Simulation summary

TiP-type HfP by r²SCAN -> energy of the highest-frequency phonon mode 51 meV
chalcopyrite GeP₂Zn (space group I4̄2d, tetragonal), valence-band holes by PBEsol on HSE06 bands+SOC (remark: The power factor isn't converged with the carriers' mesh of wavevectors) -> energy of the highest-frequency phonon mode 49 meV
wurtzite InP (space group P63mc), electrons by PBEsol on HSE06 bands+SOC -> energy of the highest-frequency phonon mode 42 meV
C14 Laves phase CaCd₂ by r²SCAN -> energy of the highest-frequency phonon mode 21 meV